We ran PET-MAD (a learned potential) on N diffusion via the O–Si⁴⁺–O path around site 19 (∠Si–O–Si = 139° and 147°) in Si(110)/SiO$_2$ interface model A at a strain of -1.2% and found that its energy after the jump minus energy before is -0.139 eV and its migration barrier E$_m$ is 1.90 eV.
We ran PET-MAD (a learned potential) on the B diffusion step at a rough (001) Si/SiO$_2$ boundary (strain +0.4%, path Si³⁺→O→Si⁴⁺, across #28, Si-O-Si = 163°) and found that its energy after the jump minus energy before is 0.342 eV and its migration barrier E$_m$ is 2.28 eV.
We ran PET-MAD (a learned potential) on oxygen diffusion via Si⁰–Si²⁺–CH$_2$, with CH$_2$ on one O site, in SiO$_2$/Si(001) interface model A (entry 10: d(Si–Si) = 2.37 Å, ∠Si–O–Si = 138°) and found that its energy after the jump minus energy before is 1.75 eV and its migration barrier E$_m$ is 4.29 eV.
We ran PET-MAD (a learned potential) on S hopping along Si⁰-C(for Si²⁺)-CH2(for O) at a Si(110)/SiO2 interface, model H (entry 20: Si-Si 2.40 Å, Si-O-Si 129°) at -2.0% strain and found that its energy after the jump minus energy before is 1.15 eV and its migration barrier E$_m$ is 2.07 eV.
We ran PET-MAD (a learned potential) on interfacial C in -7.5%-strained Si(110)/SiO$_2$ (hop path Si⁰→Si³⁺→O, model A, entry #62: r(Si–Si) = 2.34 Å, θ(Si–O–Si) = 150°) and found that its energy after the jump minus energy before is 3.11 eV and its migration barrier E$_m$ is 3.29 eV.
We ran HSE06 (VASP, on relaxed structures) on Be hopping along Si⁰-Si²⁺-O at a Si(001)/SiO2 interface, model A (entry 12: Si-Si 2.33 Å, Si-O-Si 138°) and found that its energy after the jump minus energy before is -1.23 eV and its migration barrier E$_m$ is 0.556 eV.
We ran PET-MAD (a learned potential) on Ga hopping along S(for O)-Y(for Si⁴⁺)-O at a Si(110)/SiO2 interface, model C (around 1: Si-O-Si 123° and 144°) and found that its energy after the jump minus energy before is -0.132 eV and its migration barrier E$_m$ is 0.807 eV.
When C hopping along NH(for O)-Si⁴⁺-O at a Si(001)/SiO2 interface, model A (around 4: Si-O-Si 126° and 162°) at -3.0% strain is calculated with PET-MAD (a learned potential), the energy after the jump minus energy before is 0.995 eV and the migration barrier E$_m$ is 3.50 eV.
We ran r2SCAN (VASP, on a learned potential's structure, mesh: 2) on the B diffusion step Si(2+)–Si(2+)–CH$_2$ at the interface of SiO$_2$ with (110)-oriented silicon (model A, CH$_2$ substituting for O, strain -1.2%, entry 42, r(Si–Si) = 2.34 Å, θ(Si–O–Si) = 145°) and found that its energy after the jump minus energy before is -0.0795 eV and its migration barrier E$_m$ is 0.187 eV.
We ran hybrid DFT (HSE06) on S hopping along Si³⁺-O-Si⁴⁺ at a Si(110)/SiO2 interface, model C (across 32: Si-O-Si 155°) and found that its energy after the jump minus energy before is -0.431 eV and its migration barrier E$_m$ is 0.244 eV.
We ran PET-MAD (a learned potential) on As hopping along Si²⁺-CH2(for O)-Si⁴⁺ at a Si(001)/SiO2 interface, model A (across 21: Si-O-Si 148°) and found that its energy after the jump minus energy before is 0.196 eV and its migration barrier E$_m$ is 1.51 eV.
When the P diffusion jump across site 19 along the 143° Si3+–O–Si4+ linkage in model A of the (110) Si/SiO$_2$ interface at a strain of +4.4% is calculated with HSE06 (VASP, on a learned potential's structure), the energy after the jump minus energy before is 0.0637 eV and the migration barrier E$_m$ is 1.14 eV.
We ran HSE06 (CP2K, on relaxed structures, mesh: 1) on N hopping along Si¹⁺-B(for O)-P(for Si³⁺) at a Si(001)/SiO2 interface, model B (across 31: Si-O-Si 167°) at +8.5% strain with charge +1 and found that its energy after the jump minus energy before is -0.819 eV and its migration barrier E$_m$ is 2.93 eV.
When the Si⁴⁺–O–Si⁴⁺ diffusion path of platinum across site 5 (Si–O–Si = 125°) in a-SiO$_2$ structure A is calculated with HSE06 (CP2K, on relaxed structures), the energy after the jump minus energy before is 0.480 eV and the migration barrier E$_m$ is 1.90 eV.
When O making the Si(0)-Si(+3)-O diffusion jump at the (111)-oriented Si/SiO$_2$ boundary (structural model E, entry no. 33, 2.43 Å Si-Si bond, 131° Si-O-Si angle) is calculated with PET-MAD (a learned potential), the energy after the jump minus energy before is 6.56 eV and the migration barrier E$_m$ is 6.67 eV.
When S hopping along O-Si⁴⁺-NH(for O) in amorphous SiO2, model E (around 72: Si-O-Si 129° and 133°) at +4.0% strain is calculated with PET-MAD (a learned potential), the energy after the jump minus energy before is -0.389 eV and the migration barrier E$_m$ is 1.18 eV.